| formula | symmetry | case | theory | remark | calculated band gap [eV] | experiment |
|---|---|---|---|---|---|---|
| monoclinic ordered Hf0.5Zr0.5Cl4 | P2 | - | PBE0 | - | 5.67 | - |
| hexagonal PdAg3 | P-6m2 | - | DFT-PBEsol | - | 0.00 | - |
| InAl2P3 | - | (010) film, about 12 Å thick ({110} on the underlying cubic axes), with As for the outermost P | HSE06@PBE | - | 1.67 | - |
| AuSe | - | slab cut parallel to the (010) plane, ca. 8 Å thick, outermost gold exchanged for copper | DFT-PBEsol | - | 0.00 | - |
| tetragonal RbNaClI | P4mm | (110) slab, film thickness 9.7 Å | HSE06@PBE | - | 4.75 | - |
| rhombohedral GaP | R-3m | (0001) slab, film thickness 6.4 Å | PBE0@PBE | - | 3.29 | bulk GaP (phase not stated): band gap = 2.25 eV (298 K, from conductivity slope or optical absorption edge, not stated which) |
| orthorhombic Bi2Se3 | Pnma | (001) surface, 22.9 Å film | DFT-PBE | - | 0.99 | bulk Bi2Se3 (tetradymite, R-3m): band gap = 0.27 eV (298 K) |
| monoclinic ZrS2 | P21/c | (001) slab, film thickness 9.3 Å | HSE06@PBE | - | 2.06 | bulk ZrS2 (C6, P-3m1): band gap = 1.68 eV (indirect) |
| rhombohedral BiSbS3 | R3m | - | HSE06+D3(BJ)-ATM | - | 0.83 | - |
| monoclinic NiCu6 | C2/m | - | DFT-PBE | - | 0.00 | - |
| trigonal Nb2C | P-3m1 | (10-10) slab, film thickness 10.9 Å | DFT (LDA) | - | 0.00 | bulk NbC0.5 (alloy, orthorhombic): band gap = 0 eV (a metal, no gap) |
| monoclinic BeGeP2 | Cm | - | optB88-vdW | doubtful: the gap is so narrow that the bands may be crossed or inverted | 0.08 | - |
| monoclinic In2GaAlAs4 | Cm | (010) slab, film thickness 6.2 Å | HSE06@PBE | - | 0.89 | - |
| SnGeO4 | Cmmm | (100) surface, 9.7 Å film | HSE06@PBE | - | 2.13 | - |
| tetragonal GeS2 | I-42d | (110) slab, film thickness 11.8 Å | DFT (r2SCAN) | - | 2.38 | bulk GeS2 (phase not stated): band gap = 3.4 eV |
| MgScAlO4 | R3m | - | hybrid DFT (HSE06) | - | 5.90 | - |